DFT results

formula  space group  functional  theoretical electronic band gap [eV]
calcite-type GaBO3  R-3c  GW (G0W0@PBE)  6.57